Within r²SCAN, the Al-H pair (Al on Ru's site and interstitial H) in ruthenium metal (space group P63/mmc) (supercell of 96 sites, pair distance 2.02 Å, 4 shared host neighbours, H with 5 neighbouring Ru) is found to have a d_min(H-Ru) of 1.90 Å.